Simulation summary

r2SCAN+rVV10 run on short-circuited VN(111)/Al₀.₈₆B₀.₁₄N(0001)/VN(111) capacitor with a wurtzite film and N-terminated electrodes, 8 cation planes thick, ordered alloy with zigzag chains of the rarer cation, rock-salt VN strained to fit the film, single domain, at the interface that the polarization points away from (remark: not checked against measurements; an electrode reconstructed; an interface reacted) finished: areal density of contacts from the film's Al to the electrode's V = 14.3 per nm², shortest length of contacts from the film's Al to the electrode's V = 2.85 Å, mean length of contacts from the film's Al to the electrode's V = 3.08 Å